Computed values

With HISS, we obtain for orthorhombic La2YMn4Sn4 (space group Immm) (remark: not the ground state) a density of states N(E) averaged over approximately E$_F$ ± 0.4 eV of 0.447 states/eV per atom, a near-E$_F$ spin polarization of -49.40 % and a max. atomic spin moment m$_s$ of 4.531 μB. Calculations on Y$_3$IrCuNiAl$_3$ (space group P-62c) with DFT-LDA yield a calculated band-gap energy of 0.00 eV. With DFT (PBEsol), we obtain for Ru$_5$Co$_3$PtNi (space group P4mm) a calculated band-gap energy of 0.00 eV. With r2SCAN meta-GGA, we obtain for HfZrGe$_2$O$_8$ (space group C2/m) an effective mass of electrons of 0.39 m_e. Calculations on In$_3$AlSb$_4$ (space group C2/c) with optPBE-vdW yield a calculated band-gap energy of 0.00 eV. Calculations on V2GaS4 (space group Fd-3m) with MACE-MPA-0 (machine-learned potential) (remark: not the ground state; without LO-TO splitting) yield a highest Γ-point phonon frequency of 351 1/cm. Calculations on InGa$_3$Al$_4$Sb$_8$ (space group R3m) with r2SCAN meta-GGA yield a m$_h$* (harmonic average over directions) of 0.176 m_e. With DFT (PBEsol), we obtain for CaTiBr5 (space group C2/c) (remark: without LO-TO splitting) a highest Γ-point phonon frequency of 259 1/cm. Calculations on Nb$_8$Ni$_3$Au (space group C2/m) with DFT (PBEsol) yield a θ$_D$ from the mean sound velocity of 361.1 K. Calculations on Br (space group C2/m) with DFT-LDA yield a calculated lowest direct bandgap of 0.166 eV. Calculations on a sheet of GaB3N2P2 (+1% uniaxial strain in its plane, at right angles to a shortest lattice vector) with DFT-LDA (remark: doubtful) yield an electron affinity χ of 3.84 eV. Calculations on AgCu$_2$Al (space group Pm) (uniaxial [010] strain of +2.4%, laterally clamped) with rSCAN yield a density of states N(E) averaged over approximately E$_F$ ± 0.2 eV of 0.282 states/eV per atom.